## Li3YF6 (R3)
r²SCAN results
formation energy: -3.61 eV/atom

## WMoBC (Cmcm)
r²SCAN results
formation energy: -0.20 eV/atom

## ScLu3Sb2 (P-4m2)
GGA-PBEsol results
formation energy: -0.79 eV/atom

## Na2Zn5Sc2S9 (P3m1)
r²SCAN results
formation energy: -1.42 eV/atom